## zinc-blende GaAs (F-43m), (110) surface, atoms: as cut, against: water
band alignment (HSE06, as a correction to r²SCAN+rVV10) results
HSE06 driving force for photocatalytic H₂ evolution at pH 7: 0.38 eV
E(O₂/H₂O) − EV (HSE06, pH 7): -0.16 eV
min(HER margin, OER margin) at pH = 7 from HSE06: -0.16 eV

## Cd3BeTe4(110) (I-42m, tetragonal), against: water
band alignment (HSE06, as a correction to r²SCAN+rVV10) results
HSE06 driving force for photocatalytic H₂ evolution at pH 7: 0.56 eV
E(O₂/H₂O) − EV (HSE06, pH 7): 0.42 eV
limiting overpotential available for splitting neutral water on the most stable crystal face at the HSE06 level: 0.42 eV

## CdAs2 (I4122), (110) surface
band alignment (HSE06, as a correction to r²SCAN+rVV10) results
remark: about 0.7 eV less on a face of like energy
HSE06 driving force for photocatalytic H₂ evolution at pH 7: 0.45 eV

## Cs2CdTe2(010) (Ibam, orthorhombic)
band alignment (HSE06, as a correction to r²SCAN+rVV10) results
HSE06 driving force for photocatalytic H₂ evolution at pH 7: 2.99 eV
E(O₂/H₂O) − EV (HSE06, pH 7): -1.24 eV
limiting overpotential available for splitting neutral water on the most stable crystal face at the HSE06 level: -1.24 eV

## RuGe(100) (P213, cubic)
band alignment (HSE06, as a correction to r²SCAN+rVV10) results
remark: about 0.4 eV less on a face of like energy
HSE06 driving force for photocatalytic H₂ evolution at pH 7: 0.08 eV

## ScHCl2(0001) (P63/mmc, hexagonal)
band alignment (HSE06, as a correction to r²SCAN+rVV10) results
HSE06 driving force for photocatalytic H₂ evolution at pH 7: 0.80 eV
E(O₂/H₂O) − EV (HSE06, pH 7): 2.13 eV
limiting overpotential available for splitting neutral water on the most stable crystal face at the HSE06 level: 0.80 eV

## Li2In2SiSe6(010) (Cc, monoclinic), atoms: as cut, against: water
band alignment (HSE06, as a correction to r²SCAN+rVV10) results
HSE06 driving force for photocatalytic H₂ evolution at pH 7: 0.17 eV
E(O₂/H₂O) − EV (HSE06, pH 7): 1.04 eV
min(HER margin, OER margin) at pH = 7 from HSE06: 0.17 eV

## CdZn2Te3 (Cc), (010) surface
band alignment (HSE06, as a correction to r²SCAN+rVV10) results
HSE06 driving force for photocatalytic H₂ evolution at pH 7: 0.55 eV
E(O₂/H₂O) − EV (HSE06, pH 7): 0.35 eV
limiting overpotential available for splitting neutral water on the most stable crystal face at the HSE06 level: 0.35 eV